Computed values

* α-cristobalite SiO2(101) at 4.9 NH2/nm², etch step (*O)SiF3 + HF(g) + NH3(g) → *OH + NH3(g) + SiF4(g) (HF breaking the last Si-O back bond, with NH3 as the proton's relay; once the site has reacted with 2 HF), lateral cell size: 1.63 nm²: r2SCAN+rVV10 (remark: not checked against measurements; the surface is metastable, as it has a lower form) pre-reaction coadsorption energy of the two molecules (negative values indicate binding) -1.36 eV, ΔE_rxn with reactants and products at infinite separation 0.25 eV, reaction energy E_rxn (separated reactants to separated products, best of the sites sampled) -0.06 eV, adsorbed product complex energy with respect to the isolated reactants -1.00 eV